formula & symmetry & case & theory & remark & result \\
\hline
indium gallium oxide (amorphous, 1 In per 2 Ga) & - & interstitial H (charge +1) & r2SCAN & not checked against measurements; a learned potential made the glass; with the core hole its sign may differ; some sites aren't minima in HSE06; some sites include a lasting rearrangement of the glass & 1σ spread of the initial-state O 1s core-level shift over 32 defect sites, each averaged over O within 4 Å of the defect excluding hydroxyl O, referenced to the same atoms without the defect 0.06 eV \\
anatase-phase TiO$_{2}$ in which 1 Mg and 2 Sb replace Ti atoms in a cell of 16 formula units & - & relaxed to zero stress, lowest-energy configuration sampled, SG C2 & r²SCAN+rVV10 & not checked against measurements & effective co-ordination number of titanium 5.9; maximum deviation of titanium from its ideal crystallographic position 0.09 Å; average distance from Mg to its bonded neighbors 2.047 Å; d$_{min}$ of Mg bonds 2.016 Å; effective co-ordination number of magnesium 5.9; maximum deviation of magnesium from its ideal crystallographic position 0.02 Å \\
Ge-Ge bond-breaking attack of NH$_{2}$O⁻(aq) on the GeH(GeH$_{3}$)(OH)-GeH$_{3}$ cluster model of germanium & - & 3 additional explicit water molecules, 1 M etchant, associative mechanism & LC-ωPBE-D3(BJ)/SMD//B3LYP-D4 & this method missed its lab check; ωB97M-V's barriers for Ge and SiGe are far above those from measured etch rates & Gibbs free energy barrier at 25 °C (largest rise from the reactants or any preceding minimum) 82.2 kJ/mol; log10 k (Eyring, per bond, k in s⁻¹, 25 °C, 1 M etchant) -1.6 \\
Sb substitutional at the Bi site of freestanding single-layer BiOCl & - & - & HSE06 & such sites, shapes and spins missed their lab check & net magnetic moment from spin at q = +2 0.0 μB; distance from Sb to the nearest O atom, charge state q = +2 2.00 Å; Bader charge on Sb (q = +2) 2.81 e; net magnetic moment from spin at q = +1 1 μB; distance from Sb to the nearest O atom, charge state q = +1 2.05 Å; Bader charge on Sb (q = +1) 2.34 e \\
amorphous Ga-Zn oxide (Ga:Zn = 2:1) & - & O atom (bonded to 3 Ga and 1 Zn; to 2 Ga and 2 Zn without the defect; 2.22 Å from the defect) at an O vacancy (charge +2; the missing O was bonded to 2 Ga and 2 Zn; nearest metals Ga at 2.1 Å, Ga at 2.3 Å, Zn at 2.4 Å, Zn at 2.7 Å and Ga at 3.6 Å) & r2SCAN & not checked against measurements; a learned potential made the glass; without the cell's charged background, about 0.2 eV higher per unit of positive charge; with the core hole its sign may differ & O 1s binding energy shift in the initial-state approximation, relative to the O mean in the pristine film 1.11 eV; O 1s BE shift (initial state only, same atom, defective minus pristine) 1.15 eV \\
elementary step SiCl$_{2}$* → SiCl* + Cl* on CoSi(100) (Co/Si termination, O precoverage 10.2 nm⁻²) & - & A = 1.17 nm² & harmonic transition-state theory on r²SCAN+rVV10//rev-vdW-DF2 & the same calculation in rev-vdW-DF2 missed its lab check on clean surfaces' barriers; the surface itself rearranges; the energy of spin polarization is rev-vdW-DF2's; the layer rearranges into a lower form than its reference; an adsorbed state may be short-lived; the saddle has no imaginary mode on a rigid slab; counts from the reactant's rearranged layer; may include a further rebuilding of the surface; the slab's lower magnetic state isn't used & log10 k$_{b}$ (s⁻¹ per site, unit coverages) at 300 °C 11.4 \\
α-In$_{2}$Se$_{3}$-type monolayer Ga$_{2}$Se$_{2}$Te (Se-Ga-Se-Ga-Te, bottom to top) & - & reversed form, fourfold metal above, in the cell of the polar form with fourfold metal below & r2SCAN & not checked against measurements & VBM relative to the vacuum level above -5.044 eV; conduction band edge with respect to the vacuum level above the slab -3.467 eV \\
monoclinic HfO2 & P21/c & C on O's site next to Sc on Hf's site, in its lowest form at each charge & HSE06 & it may have changed its form; not checked against measurements & E$_{form}$(ε$_{biax}$ = -2%) − E$_{form}$(ε$_{biax}$ = 0), (001) plane, q = +3, E$_{F}$ = E$_{V}$ -261 meV \\
wet-etch step in which aqueous HF$_{2}$⁻ breaks the Sc-O bond of the Sc$_{2}$O$_{3}$ cluster model Sc(OH)$_{2}$(H$_{2}$O)-OSc(OH)$_{2}$(H$_{2}$O) & - & pathway with the entering group first bound to the metal, at 1 M etchant with 3 more explicit waters & LC-ωPBE-D3(BJ)/SMD//B3LYP-D4 & this method missed its lab check; the metal has fewer neighbors than in many solids, so may react far more easily than its film; the metal may hold too few waters; ωB97M-V's barriers on metals are below measured ones; forms with a further bridge, which can be much lower, were left out & log10 k (Eyring, per bond, k in s⁻¹, 25 °C, 1 M etchant) 3.2 \\
hydroxylated wurtzite ZnO(0001) with a bridging OH density of 5.6 × 10¹⁴ cm⁻² & - & N atom (in C5H13InNO; bonded to 3 C) of the adsorbed product of the step O-InMe(dmp)* + H2O → O-In(OH)(dmp)* + CH4 (earlier: InMe2(dmp) binds at O-H and loses Me as CH4; dmp = 3-dimethylaminopropyl), adsorbed at an areal density of 0.92/nm² & r²SCAN ΔSCF on r²SCAN+rVV10 geometries & not checked against measurements; the slab has an unscreened polarization field; the product may have lower forms & core-level N 1s binding-energy shift (relative to N bonded to 3 C and In in gaseous InMe2(dmp)) -2.33 eV; initial-state part of the N 1s shift (relative to N bonded to 3 C and In in gaseous InMe2(dmp)) -1.41 eV; final-state (screening) part of the N 1s shift (relative to N bonded to 3 C and In in gaseous InMe2(dmp)) -0.92 eV \\
thermal ALD of Co on Co(0001) from Co(tmeda)Cl2, then CH3CH2OH & - & doses: 10 Pa for 2 s then 100 Pa for 10 s, with 5 s purges, tmeda: tetramethylethylenediamine & a mean-field microkinetic model on r²SCAN+rVV10//rev-vdW-DF2 (worse than guessing on published processes) & this model missed its lab check; the model has no sink for the precursor's carbon, so any that stays limits growth; no growth of Co, with solid C favoured; that may be false, as this functional puts deposition too far uphill & net areal density of Co atoms added per cycle at 100 °C 0.00 atoms/nm² \\
amorphous In2O3 & - & In atom (bonded to 5 O; to 6 O without the defect; 3.42 Å from the defect) at an O vacancy (charge +2; the missing O was bonded to 3 In; nearest metals In at 2.2 Å, In at 2.3 Å, In at 2.4 Å, In at 3.1 Å and In at 3.2 Å) & r2SCAN & not checked against measurements; a learned potential made the glass; without the cell's charged background, about 0.2 eV higher per unit of positive charge; with the core hole its sign may differ & In 1s binding energy shift in the initial-state approximation, relative to the In mean in the pristine film -0.02 eV; In 1s BE shift (initial state only, same atom, defective minus pristine) 0.15 eV \\
alpha-aluminium oxide & - & Re$_{Al}$ defect, q = +2, S = 1, approximate C1 symmetry & HSE06 & - & spin population summed over all Al atoms 0.04 electrons; spin population summed over all O atoms 0.49 electrons; spin population summed over all Re atoms 1.46 electrons \\
5-atom Re nucleus on a substrate-free MoS$_{2}$ monolayer with one S vacancy for every 16 top S sites & - & lowest total energy among the structures sampled, no cluster-surface reaction & PBEsol & the same calculation in r2SCAN+rVV10 missed its lab check; each separated part has a vacancy of its own; rests on an intact structure that is metastable against reacting with the surface & E$_{b}$ = [n E$_{adatom}$/slab − E$_{cluster}$/slab − (n − 1) E$_{slab}$]/n 0.96 eV; binding energy of one atom to the rest of the adsorbed cluster, relative to an isolated adatom (positive if bound) 0.79 eV; energy to split into supported clusters of 3 and 2 atoms 2.75 eV \\
cubic ScAl & No. 221 & Re diffusing by the vacancy mechanism, Re_Sc + V_Sc start, lowest-energy pair with Re on the Al site, rich limits from the elemental phases or spontaneous vacancy formation, competing phases ignored & optB86b-vdW on r²SCAN geometries & the same calculation in r2SCAN missed its lab check; diffusion in real samples may be far faster & E$_{a}$ for diffusion, equilibrium c$_{v}$, Sc-rich 2.34 eV; E$_{a}$ for diffusion, equilibrium c$_{v}$, Al-rich 1.39 eV \\
Rh(cyclo[CCHCHCHCH])(CO)$_{2}$* → Rh(CO)$_{2}$* + cyclo[CCHCHCHCH]* on the Al/Rh-terminated RhAl(110) surface & - & - & harmonic transition-state theory on r²SCAN+rVV10//rev-vdW-DF2 & the same calculation in rev-vdW-DF2 missed its lab check on barriers; an adsorbate's ring lies on the surface, and has nearly left its metal; the barrier may be too low, as DFT didn't follow the whole path & log₁₀ of the forward rate constant k$_{f}$ (s⁻¹) at 200 °C -1.4; log₁₀ of the forward rate constant k$_{f}$ (s⁻¹) at 300 °C 1.3; log₁₀ of the forward rate constant k$_{f}$ (s⁻¹) at 400 °C 3.2 \\
amorphous ZrO$_{2}$/amorphous Al$_{2}$O$_{3}$ heterostructure & - & O atom (bonded to 3 Zr at 2.07 to 2.24 Å; 2.3 Å from the defect's centre; 4.7 Å into the amorphous ZrO2 from the other interface) at an O vacancy (charge +2; 5.5 Å into the amorphous ZrO2 from the interface) in a stack & HSE06 ΔSCF & atoms' shifts narrowly missed their lab check; one small model of the interface; includes a wider rearrangement of the stack & O 1s core-level shift (CLS) referenced to the same atom in the defect-free cell 0.61 eV \\
the reaction AlH2(acac)* → AlH2* + acac* on Al-terminated NiAl(100) & - & acac: acetylacetonate & harmonic transition-state theory on RPBE//rev-vdW-DF2 & a bond is so stretched that an adsorbate may be little more than its pieces & log₁₀ of the forward rate constant k$_{f}$ (s⁻¹) at 200 °C 5.7; log₁₀ of the forward rate constant k$_{f}$ (s⁻¹) at 300 °C 7.1; log₁₀ of the forward rate constant k$_{f}$ (s⁻¹) at 400 °C 8.1 \\
post-reaction complex for the gas-phase ligand metathesis RhCl3 + SiH2Cl2 → RhHCl2 + SiHCl3 & - & spin singlet & r²SCAN-D4//ωB97X-D3(BJ) & not checked against measurements; a ground state's spin is unsure & ΔH(298 K) relative to separated reactants -214.7 kJ/mol \\
zircon-type hafnium orthosilicate & - & (Si$_{Hf}$–Vac$_{O}$) defect complex, lowest formation energy configuration for each q & r2SCAN & the supercell may bias an open shell's anisotropy; not checked against measurements & lowest principal elastic dipole moment at charge -1 and E$_{F}$ = E$_{v}$ (positive sign: defect expands the lattice) -5.1 eV; elastic dipole P$_{mid}$ (intermediate eigenvalue, positive for outward expansion of the crystal), charge -1, E$_{F}$ = VBM 1.1 eV; largest principal elastic dipole component, q = -1, Fermi level referenced to and set at the VBM (positive sign for lattice dilation) 1.4 eV \\
indium gallium oxide (amorphous, 1 In per 5 Ga) & - & In atom (bonded to 5 O; to 6 O without the defect; 3.06 Å from the defect) at an O vacancy with two H 3.9 and 4.1 Å away (charge 0; as two H on metals; the missing O was bonded to 3 Ga; the metals nearest to the vacant site are Ga at 2.1 Å, Ga at 2.1 Å, Ga at 2.8 Å, Ga at 2.9 Å and Ga at 2.9 Å) & LAK on r²SCAN geometries & such values missed their lab check, which had only other elements; a learned potential made the glass; includes a lasting rearrangement of the glass; the sign means little, as η is near 1 & ¹¹⁵In nuclear quadrupole coupling constant (C_Q) -173 MHz \\
CdS & P63mc & O on S's site at the I2 stacking fault on (0001), charge 0 & HSE06 on r²SCAN geometries & not checked against measurements & segregation energy at the site closest to the fault plane (negative = bound) 0.032 eV; ΔE$_{seg}$ (most favorable site near the fault, negative = segregation favored) 0.001 eV \\
aqueous Si-Br bond hydrolysis in the halogen-etched Si model cluster Si(SiH$_{3}$)$_{3}$-Br & - & model with 4 extra explicit waters, reacting associatively in pure water & ωB97M-V/C-PCM//B3LYP-D4 & this method missed its lab check; no saddle was found, so a constrained structure stands in for it & free energy of the Si–O bond-forming transition state TS1 relative to the isolated reactants at 25 °C 43.1 kJ/mol \\
vacuum-separated ZrO$_{2}$ (100) slab containing 6 cation planes and constructed from the cubic structure (space group Fm-3m) & - & H$_{2}$O adsorbed on both faces, 1 per 26 Å² on each & r²SCAN+rVV10 & not checked against measurements; the film left that phase as it relaxed, and what it became depends on the search; sensitive to the arrangement of H; the k-mesh can miss a band edge & mean IE of the two faces 6.83 eV; average electron affinity (EA) of the top and bottom surfaces 2.58 eV; calculated E$_{g}$ (counting any surface states) 4.26 eV \\
gaseous BEt2 & - & name: diethylboron & binary-encounter-Bethe (BEB) theory on G0W0 levels//ωB97X-D3(BJ) & this method missed its lab check & maximum total EI cross section 14.6 Å² \\
a shorted capacitor of polar (Pca21) ZrO2 (111) between Ru(0001) electrodes & - & 6 cation planes thick, hcp Ru strained to fit the film, abrupt single-domain model, polarization counted from cubic fluorite, with 1/2 N added for each outermost cation at its top interface, polarized toward the top interface, at the interface that the polarization points toward & r²SCAN+rVV10 & not checked against measurements & d(outermost film cations–first electrode plane) 2.88 Å; buckling of the first electrode layer 0.18 Å; areal Bader charge density of the nearer half of the electrode 3.45 e/nm²; average Bader charge of the film's outermost N atoms -1.15 e; average Bader charge of the film's outermost O atoms -1.27 e; furthest extent of the film's nitrogen beyond its last cation layer towards the electrode 1.75 Å \\
rock salt AlN with Mg on 37.5% of the cation sites and Mo on 12.5% of the cation sites & - & stress-free, one quasi-random Al24Mg18Mo6N48 cell & r²SCAN+rVV10 & - & crystal volume per cation-sublattice site 18.45 Å3 \\
reaction Ti(CH3)2Cp2* → Ti(CH3)Cp2* + CH3* on Si-terminated C54-TiSi2(111) precovered with 13.2 H per nm² & - & A = 1.82 nm² & harmonic transition-state theory on RPBE//rev-vdW-DF2 & the surface itself rearranges; the layer rearranges into a lower form than its reference; the layer has a lower arrangement that the search missed; counts from the reactant's rearranged layer; the top may be too high, as its layer is in a higher form than the reactant's; the search may have missed a lower arrangement of the layer; may include a further rebuilding of the surface; only an estimate, as no saddle converged; may be too fast, as any rise to the separated fragments isn't counted; the reactant is unbound in this method, so this means little & log₁₀ of the forward rate constant k$_{f}$ (s⁻¹) at 200 °C 3.5; log₁₀ of the forward rate constant k$_{f}$ (s⁻¹) at 300 °C 5.0; log₁₀ of the forward rate constant k$_{f}$ (s⁻¹) at 400 °C 6.0 \\
beta-trisilicon tetranitride & No. 176 & (Hf$_{Si}$–Si$_{N}$) defect complex, charge -2, spin 1/2, on the N site with 3 Si at a mean 1.74 Å, about C1 symmetry, nucleus: Hf with 4 N at 2.07 to 2.93 Å, part of the defect, 2.78 Å from the atom with the most spin & HSE06 & the isotropic part lacks core polarization & ¹⁷⁷Hf isotropic hyperfine parameter a$_{iso}$ 66.0 MHz; dipolar ¹⁷⁷Hf hyperfine coupling constant T (A∥ = a$_{iso}$ + 2T) 8.50 MHz \\
an O vacancy with 2 La in place of 2 Hf beside it near the interface of amorphous HfO2 on amorphous InGaZnO4 & - & 5.7 Å into the amorphous HfO2 from interface 1 & TASK & one site in one model; involves a charge at which the stack's own anions bond to each other; the same calculation in HSE06 missed its lab check & thermodynamic charge-state transition energy (+2/0) measured from the valence band top of amorphous InGaZnO$_{4}$ 0.94 eV \\
non-crystalline In–Ga–Zn oxide with [In]:[Ga]:[Zn] = 3:1:1 & - & O atom (neighbours In at 2.03 Å (which has 5 O), In at 2.04 Å (5 O), In at 2.16 Å (6 O); 3.88 Å from the defect) at an O vacancy (charge 0; the missing O was bonded to 1 In and 2 Ga; nearest metals In at 1.4 Å, Ga at 1.8 Å, Ga at 2.3 Å, In at 3.5 Å and In at 3.5 Å) & HSE06 on r²SCAN geometries & such values missed their lab check; a learned potential made the glass; it may ionize in a larger cell & ¹⁷O QCC (C_Q) 6.11 MHz; η$_{Q}$ 0.09 \\
the aqueous cleavage of the Si-O bond of Si(OSiH3)F2-OSiH3 (a cluster model of SiO2) by H3PO4 & - & 2 further explicit waters, etchant at 1 mol/L, associative path & ωB97M-V/SMD//B3LYP-D4 & this method missed its lab check & ΔE‡_elec(gas) contribution to ΔG‡ (25 °C) -6.3 kJ/mol; solvation contribution to the Gibbs free energy of activation (implicit solvent, 25 °C) 1.5 kJ/mol; zero-point component ΔE$_{ZPE}$ of the Gibbs activation energy at 25 °C 6.2 kJ/mol; thermal enthalpy part of the Gibbs energy barrier at 25 °C -0.2 kJ/mol; activation entropy term −TΔS‡ at 25 °C 58.0 kJ/mol \\